First-principles data

Q: What does DFT (r2SCAN) give for the substitutional-interstitial Co-N pair (Co on the Al site) in cubic aluminum (Al) (space group Fm-3m, No. 225) (108-site cell, d_pair = 4.30 Å, 1 host neighbor in common, CN(N–Al) = 4)?
A: The nearest N–Al separation is 1.86 Å.

Task: estimate the RPBE result for a 6-atom Fe cluster on bare RuAl(110) (unreacted with the surface) (remark: the same calculation in r2SCAN+rVV10 missed its lab check; its magnetic state differs between methods).
Answer: energy of the non-flat (heaped or upright) geometry referenced to the flat-lying geometry 0.65 eV

Q: What does DD-PBE0 on HSE06 geometries give for La on Zr's site next to interstitial H in ZrSiO4 (space group I41/amd) (charge -1, spin 1/2, about C1 symmetry, nucleus: O with 1 H at 0.99 Å, 1 Si at 1.68 Å, 1 Zr at 2.36 Å and 1 La at 2.57 Å, 2.36 Å from the atom with the most spin) (remark: this charge is never the stable one)?
A: The isotropic ¹⁷O HFCC is 5.67 MHz, the A_dip(¹⁷O) (A∥ = A_iso + 2A_dip) is -0.72 MHz and the Voronoi spin population of the atom is 0.026 electrons.

Task: estimate the r2SCAN+rVV10 result for a neutral Pb atom on Si's site in clean Si(001)-(2×1) under +1.5% biaxial strain (in-plane supercell area 2.44 nm²) (remark: includes a rearrangement of the surface).
Answer: mean bond length of Pb to its host neighbors in the third layer below a dimer row 2.83 Å